RPBE run on NbAl3 intermetallic (space group I4/mmm, tetragonal), D0₂₂ structure, uniaxial strain normal to (001), lateral dimensions fixed (remark: not checked against measurements; in r2SCAN an instability sets in before the peak) finished: σ_ideal (uniaxial strain, first true-stress peak) = 27.8 GPa, engineering strain at the peak of the tensile stress–strain curve = 24 %
r2SCAN run on AlAs (aluminum arsenide) (space group F-43m, cubic), under uniaxial strain perpendicular to (110), in-plane lattice parameters fixed (remark: not checked against measurements) finished: σ_ideal (uniaxial strain, first true-stress peak) = 16.9 GPa, engineering strain at the peak of the tensile stress–strain curve = 27 %, ratio of theoretical strength to longitudinal modulus = 0.117
HSE06 on r2SCAN geometries run on ZnO (zinc oxide) (space group P63mc, hexagonal), wurtzite, uniaxial strain perpendicular to the (0001) plane, in-plane lattice parameters fixed (remark: not checked against measurements) finished: uniaxial-strain theoretical strength σ_th (estimated at the strain of the r²SCAN stress peak) = 22.3 GPa